compound & symmetry & system & theory & remark & result \\
\hline
diamond cubic Si & Fd-3m & Ga on Si's site next to interstitial Fe, charge +1, spin 2, about Cs symmetry, nucleus: Si with 4 Si at 2.36 to 2.40 Å and 1 Fe at 2.89 Å, 2.89 Å from the atom with the most spin, mean of 2 alike & r²SCAN on HSE06 geometries & - & Voronoi spin population of the atom 0.000 electrons \\
gaseous InH(NMe2)⁻ & - & anion of: (dimethylamido)hydridoindium & ωB97M-V//ωB97X-D3(BJ) & - & ground-state multiplicity 1 \\
regular network O atom close to the interface of amorphous HfO$_2$ on amorphous InGaZn$_4$O$_7$ & - & 4.0 Å into the amorphous InGaZn4O7 from interface 1, total charge +1, reaction: O-H → H on another O, sought towards the channel's middle & r2SCAN & one path at one site in one model; not checked against measurements & E$_{TS}$ − E$_{IS}$ 0.83 eV; energy of the transition state relative to the final state 1.16 eV; energy change of the reaction (products minus reactants) -0.33 eV \\
amorphous oxide with a metal composition of In:Ga:Zn = 3:1:1 & - & O atom (bonded to 4 In; 3.34 Å from the defect) at interstitial H (charge -1; as a hydroxyl; nearest metals In at 2.7 Å, In at 2.7 Å, In at 2.9 Å, In at 3.0 Å and Ga at 3.0 Å) & r2SCAN & not checked against measurements; a learned potential made the glass; metals trap two of the electrons, and in HSE06 such forms are almost never as stable as charge +1; without the cell's charged background, about 0.2 eV higher per unit of positive charge; with the core hole its sign may differ & initial-state O 1s core-level binding energy shift relative to the O average in the defect-free film -0.01 eV; ΔE$_B$(O 1s, initial state) with respect to the same site in the defect-free cell 0.04 eV \\
amorphous InGaZnO$_4$ capped with amorphous Al$_2$O$_3$ & - & Ga vacancy with added 2 H (charge +1; 2.0 Å into the amorphous InGaZnO4 from the interface; nearest its centre are H at 1.4 Å, O at 1.5 Å and O at 1.6 Å) in a stack & PBEsol on HSE06 geometries & atoms' shifts narrowly missed their lab check; one small model of the interface; includes a wider rearrangement of the stack; a lower structure may be missing & defect-induced initial-state O 1s core-level shift for one atom 1.5 Å from the defect center 0.98 eV; defect-induced initial-state O 1s core-level shift for one atom 1.6 Å from the defect center 0.81 eV; defect-induced initial-state Ga 2p core-level shift for one atom 1.9 Å from the defect center 0.35 eV; defect-induced initial-state Zn 2p core-level shift for one atom 2.4 Å from the defect center 0.12 eV; defect-induced initial-state O 1s core-level shift for one atom 2.6 Å from the defect center -0.16 eV; defect-induced initial-state O 1s core-level shift for one atom 3.0 Å from the defect center -0.46 eV \\
bare RuAl(110) & - & surface Ru atom (bonded to 6 Al and 4 Ru, and to O of the adsorbate; 0.1 Å above the adsorbate-free surface's top heavy atom) beside intact adsorbed SOCl2, coverage 1.00 per nm² & r²SCAN on r²SCAN+rVV10 geometries & partly dissociated, with a bond stretched by over 18%; at best metastable, as a reacted form is lower & ground-state QTAIM charge of Ru -1.39 e; final-state Bader charge of Ru, including the core-hole charge -1.30 e \\
bare monoclinic WO3(001) & - & ordered monolayer of the alcohol C12H26O (R-OH → RO* + H*, R = dodecyl, H* on a surface anion), 1.84 molecules per nm², 1 per cell & optB88-vdW on rev-vdW-DF2 geometries & not checked against measurements; protons moved, so the layer isn't quite the equation's product & energy change per molecule on reaction of the gas with the uncoated surface (negative if energy is released) -2.42 eV \\
Si(GeH$_3$)(OH)$_2$-GeH$_3$ + NH$_4$⁺/F⁻ (aqueous Si–Ge cleavage, SiGe cluster model) & - & 1 M pre-complexed etchant, +3 explicit H2O, associative route & LC-ωPBE-D3(BJ)/SMD//B3LYP-D4 & this method missed its lab check; the change with temperature is unreliable; ωB97M-V's barriers for Ge and SiGe are far above those from measured etch rates & log10(k$_{Eyring}$/s⁻¹) per bond at 80 °C with 1 mol/L pre-associated etchant 3.2 \\
TiN(100) (clean surface) & - & reaction SiMe2(NMe2)2 → C6H17N2Si* + H* (by C-H scission, on the surface's metal atoms; SiMe2(NMe2)2 = bis(dimethylamino)dimethylsilane), 1.16 nm² supercell & RPBE//r²SCAN+rVV10 & r2SCAN+rVV10 missed its lab check on barriers & activation barrier from the adsorbed state 1.87 eV; transition-state energy relative to the separated reactants 2.76 eV \\
bare (0001) face of ruthenium & - & reaction SiMe3Cl → C3H8ClSi* + H* (by C-H scission; SiMe3Cl = chlorotrimethylsilane), 1.01 nm² supercell & optB88-vdW//r²SCAN+rVV10 & not checked against measurements & reaction energy with the products still adsorbed and the surface annealed, referenced to the separated reactants -1.10 eV \\
the gas-phase reaction MoCl5(OEt) → MoCl5 + OEt & - & - & ωB97M-V//PBE0-D3(BJ) & not checked against measurements; unsure, as CCSD(T) disagrees & bond dissociation enthalpy (BDE) at 298 K 161.0 kJ mol⁻¹; reaction Gibbs energy, Δ$_r$G, at T = 298 K and p = 1 bar 104 kJ mol⁻¹; reaction Gibbs energy, Δ$_r$G, at T = 500 K and p = 1 bar 63 kJ mol⁻¹; reaction Gibbs energy, Δ$_r$G, at T = 700 K and p = 1 bar 23 kJ mol⁻¹ \\
V_O near the HfO$_2$/Si(001) interface & - & 0.3 Å into the amorphous HfO2 from interface 1, the upper (001) face of Si against HfO2, total charge 0, reaction: among the atoms of the O vacancy + H2, a step that breaks Si-H, Si-H and O-Hf and forms Si-H and Si-H & RPBE & one path at one site in one model; not checked against measurements & ΔE$_{IS}$ vs. neutral site + H$_2$(g) 0.49 eV; final-state energy on the reaction path, measured from the unreacted neutral site and isolated H$_2$ 0.80 eV \\
gas-phase dissociative electron attachment e⁻ + tBuCOOH → tBu + HOCO⁻ & - & parent molecule: pivalic acid & ωB97M-V//ωB97X-D3(BJ) & not checked against measurements & thermodynamic threshold (T = 0 K) 2.34 eV \\
gaseous IrCl & - & name: iridium monochloride & r²SCAN-D4//ωB97X-D3(BJ) & not checked against measurements & IE_ad 9.05 eV \\
α-cristobalite SiO$_2$(101) with single silanols (one OH per surface Si) at 4.9 per nm² & - & reaction O-SiH(NMe2)2* + H2O2 → O-Si(NMe2)2(OH)* + H2O (oxidant's insertion; following O-H* + SiH(NMe2)3 → O-SiH(NMe2)2* + HNMe2; the grafted Si is bonded to one O of the surface), 1.63 nm² surface cell & ωB97M-V//r²SCAN+rVV10 with a CCSD(T) cluster correction & not checked against measurements & adsorption energy before reaction (negative if bound) -0.74 eV; reaction energy ΔE, separated reactants → separated products -4.77 eV; energy of the adsorbed products relative to the separated reactants, before desorption -5.44 eV; energy needed to release the adsorbed product into the gas phase 0.67 eV \\
Sn–O bond cleavage in Sn(OH)$_3$-OSn(OH)$_3$ (SnO$_2$ cluster model) by two HF molecules in aqueous solution & - & microsolvated by 3 additional waters, etchant at 1 mol L⁻¹ with its components already associated, alternative to the lowest-energy path found, new group first adds to the metal & r²SCAN-D4/SMD//B3LYP-D4 & this method missed its lab check; the metal has fewer neighbors than in many solids, so may react far more easily than its film; the metal may hold too few waters; ωB97M-V's barriers on metals are below measured ones; forms with a further bridge, which can be much lower, were left out & ΔG‡(25 °C, largest rise from reactants or any earlier minimum) 70.3 kJ mol⁻¹ \\
aqueous cleavage of the Si-F bond of Si(OSiH3)3-F (a cluster model of fluorinated SiO2) by water (helped by NH4⁺) & - & 3 added explicit waters, c(etchant) = 1 mol/L, along the associative path & r²SCAN-D4/SMD//B3LYP-D4 & this method missed its lab check & ΔG‡(25 °C, largest rise from reactants or any earlier minimum) 73.9 kJ mol⁻¹; log10 of the Eyring rate constant per bond (s⁻¹) at 25 °C and 1 M etchant -0.2 \\
amorphous In-Zn oxide (In:Zn = 1:1) & - & O atom (bonded to 3 In and 1 Zn; 2.73 Å from the defect) at an O vacancy (charge +2; the missing O was bonded to 3 In and 1 Zn; nearest metals Zn at 2.1 Å, In at 2.4 Å, In at 2.6 Å, In at 2.7 Å and Zn at 2.8 Å) & r2SCAN & not checked against measurements; a learned potential made the glass; without the cell's charged background, about 0.2 eV higher per unit of positive charge; with the core hole its sign may differ & initial-state O 1s core-level binding energy shift relative to the O average in the defect-free film -0.11 eV; ΔE$_B$(O 1s, initial state) with respect to the same site in the defect-free cell 0.38 eV \\
amorphous oxide with a metal composition of In:Ga:Zn = 2:2:1 & - & In atom (bonded to 5 O; 3.44 Å from the defect) at interstitial H (charge -1; as H on metal; nearest metals In at 1.9 Å, In at 1.9 Å, Zn at 3.0 Å, Ga at 3.3 Å and In at 3.4 Å) & HSE06 on r²SCAN geometries & such values missed their lab check, which had only other elements; a learned potential made the glass; usually not the lowest form at this charge & quadrupole coupling constant C_Q of ¹¹⁵In -140 MHz \\
Dy-doped antipolar orthorhombic Pbca Hf$_{0.5}$Zr$_{0.5}$O$_2$ with 18.8% Dy on the cation sites and 4.69% charge-compensating O vacancies on the O sites & - & stress-free, Hf$_{13}$Zr$_{13}$Dy$_6$O$_{61}$ SQS supercell, one configuration & r²SCAN+rVV10 & not checked against measurements; the antipolar phase is strongly distorted; a more distorted form of the stress-free antipolar phase is lower & shortest pseudocubic lattice parameter 5.102 Å; length of the middle pseudocubic axis 5.148 Å; long-axis lattice parameter of the pseudocubic cell 5.224 Å \\
F_O at the 180° (100) domain wall in tetragonal PbTiO$_3$ & - & pseudomorphic to SrTiO$_3$, q = +1, defect coordinates (0, 0.5, 0.5) referred to the non-polar parent structure, defect coverage of one per 65 Å² of wall, planar wall displacement & LDA on r²SCAN+rVV10 geometries & not checked against measurements; may not be converged with the cell's length & activation energy for motion of an equal area of pristine domain wall 0.360 eV \\
dissociation of adsorbed EtCpH into adsorbed EtCp and H on Ir(111) & - & EtCpH: 1-ethylcyclopentadiene & rev-vdW-DF2 & - & C-H bond length in the transition state (breaking bond) 1.47 Å; rigid-slab imaginary frequency at the first-order saddle point, given as a positive number 739 cm-1; Bader charge on the adsorbate in the transition state (net) -0.02 e; zero-point energy correction to the forward activation energy -0.13 eV \\
the gas-phase reaction InH2(OH) → InH(OH) + H & - & - & PBE0-D3(BJ) & - & In-H bond length to the leaving ligand in the reactant 1.715 Å; summed Wiberg-Mayer bond order to the departing ligand 0.90; compliance-based force constant of the bond that breaks 194 N/m; Bader fragment charge of the leaving ligand before dissociation -0.34 e; electronic bond dissociation energy without fragment relaxation 294 kJ mol⁻¹ \\
c-boron nitride & - & C$_{\mathrm{N}}$–O$_{\mathrm{N}}$ complex, charge 0, atom: C with 4 B at 1.52 to 1.57 Å, part of the defect & HSE06 ΔSCF on r²SCAN geometries & such values missed their lab check & C 1s core-level binding energy shift relative to substitutional C on the N site in charge state -1 0.89 eV \\